{"formula": "ZrWTe4", "sg": "P2/m", "xc": "WC", "DOS within ~0.2 eV of EF [states/eV per atom]": 0.656}
{"formula": "face-centered cubic Au", "measured": "melting point = 1065 °C (approximate)", "xc": "PBEsol", "DOS within ~0.2 eV of EF [states/eV per atom]": 0.284, "Fermi-surface average of vF [10⁵ m/s]": 13.35, "temperature of fusion (T_fus) [K]": 1080}
{"formula": "L12 Pt3Fe", "sg": "Pm-3m", "measured": "ordered moment = 3.3 μB (Cu3Au type, for Fe, atomically ordered, neutron diffraction)", "xc": "r2SCAN", "remark": "not the ground state", "DOS within ~0.2 eV of EF [states/eV per atom]": 0.741, "Fermi-surface average of vF [10⁵ m/s]": 4.267, "electron spin polarization in an energy window around EF [%]": -23.96, "maximum site-projected spin moment [μB]": 3.512}
{"formula": "VAsI", "case": "2D sheet", "xc": "LDA", "DOS within ~0.2 eV of EF [states/eV per atom]": 1.348, "electron spin polarization in an energy window around EF [%]": 99.89, "maximum site-projected spin moment [μB]": 1.022}
{"formula": "CaC2-type YC2", "xc": "r2SCAN", "DOS within ~0.2 eV of EF [states/eV per atom]": 0.242, "Fermi-surface average of vF [10⁵ m/s]": 9.665}
{"formula": "TaNbAs2", "sg": "R-3m", "xc": "optB86b-vdW", "DOS within ~0.2 eV of EF [states/eV per atom]": 0.879, "Fermi-surface average of vF [10⁵ m/s]": 4.785}
{"formula": "Ti2HfMoSi4", "sg": "Pmm2", "case": "at 6 GPa", "xc": "LAK", "remark": "doubtful", "DOS within ~0.2 eV of EF [states/eV per atom]": 0.494}
{"formula": "RuCuAl4", "sg": "P4/mmm", "case": "[100], [001] shear strain component = +6.75%", "xc": "PBE", "DOS within ~0.2 eV of EF [states/eV per atom]": 0.340}
{"formula": "Mg3Cu3As4", "sg": "P-43m", "case": "(001)-plane biaxial strain: +3%", "xc": "AM05", "DOS within ~0.2 eV of EF [states/eV per atom]": 0.511}
{"formula": "RuPt", "sg": "P-6m2", "case": "+3% biaxial strain in the (11-20) plane, other dimensions held", "xc": "r2SCAN+SOC", "DOS within ~0.2 eV of EF [states/eV per atom]": 1.450, "Fermi-surface average of vF [10⁵ m/s]": 3.258}
{"formula": "ScTaMo2", "sg": "P2/m", "case": "(001)-plane biaxial strain: +1%", "xc": "LDA", "DOS within ~0.2 eV of EF [states/eV per atom]": 1.014, "Fermi-surface average of vF [10⁵ m/s]": 4.007}
{"formula": "SrO2", "sg": "Fm-3m", "case": "at 4 GPa", "xc": "rev-vdW-DF2", "remark": "doubtful: a missing or small moment may come from starting with too little spin, or none", "DOS within ~0.2 eV of EF [states/eV per atom]": 2.518, "Fermi-surface average of vF [10⁵ m/s]": 1.572, "enthalpy relative to the I4/mmm phase [meV per atom]": 830.1}
{"formula": "C11b NbSi2", "sg": "I4/mmm", "xc": "optB88-vdW", "DOS within ~0.2 eV of EF [states/eV per atom]": 0.324}
{"formula": "L10 FeNi", "case": "+2% (001) biaxial strain, out-of-plane dimension fixed", "measured": "unstrained Fe0.5Ni0.5 (alloy, Fm-3m): ordered moment = 2.6 μB (for Fe, neutron diffraction and magnetometry)", "xc": "RPBE", "DOS within ~0.2 eV of EF [states/eV per atom]": 0.629, "Fermi-surface average of vF [10⁵ m/s]": 4.756, "electron spin polarization in an energy window around EF [%]": -50.10, "maximum site-projected spin moment [μB]": 2.710}
{"formula": "eta-Fe2C", "case": "+3% (100) biaxial strain, out-of-plane dimension fixed", "xc": "PBEsol", "DOS within ~0.2 eV of EF [states/eV per atom]": 0.827, "electron spin polarization in an energy window around EF [%]": -55.04, "maximum site-projected spin moment [μB]": 1.733, "mean in-plane stress σ∥ (positive = tensile) [GPa]": 14.01}
{"formula": "NbMo", "sg": "Cmmm", "xc": "PBE", "DOS within ~0.2 eV of EF [states/eV per atom]": 0.648, "Fermi-surface average of vF [10⁵ m/s]": 7.403}
{"formula": "BaPd2P2", "sg": "I4/mmm", "case": "started as C2/m", "xc": "r2SCAN", "remark": "doubtful", "DOS within ~0.2 eV of EF [states/eV per atom]": 0.313}
{"formula": "SbBN2", "sg": "P-6m2", "xc": "rev-vdW-DF2", "DOS within ~0.2 eV of EF [states/eV per atom]": 0.484, "Fermi-surface average of vF [10⁵ m/s]": 5.338}
{"formula": "AgB3P3", "sg": "Pm", "xc": "rSCAN", "DOS within ~0.2 eV of EF [states/eV per atom]": 0.170}
{"formula": "AlGa", "sg": "P4/mmm", "case": "at 6 GPa", "xc": "LDA", "remark": "doubtful", "DOS within ~0.2 eV of EF [states/eV per atom]": 0.343}
{"formula": "Ag2Ga2SSe3", "sg": "P3m1", "xc": "PBE+D3(BJ)", "DOS within ~0.2 eV of EF [states/eV per atom]": 0.287}
{"formula": "K2TaBiO6", "sg": "P4/mmm", "case": "at 4 GPa", "xc": "WC", "remark": "doubtful", "DOS within ~0.2 eV of EF [states/eV per atom]": 0.195}
{"formula": "GeSi3C3Sn", "sg": "P3m1", "case": "uniaxial [11-20] strain of -1.6%", "xc": "PBE+D3(BJ)", "DOS within ~0.2 eV of EF [states/eV per atom]": 0.127, "energy relative to the unstrained structure [meV per atom]": 2.196, "axial stress under uniaxial loading (tensile positive) [GPa]": -3.016}
{"formula": "SrGa2In2", "sg": "Imm2", "case": "-1.6% biaxial strain in the (010) plane", "xc": "PBE+D3(BJ)", "DOS within ~0.2 eV of EF [states/eV per atom]": 0.315}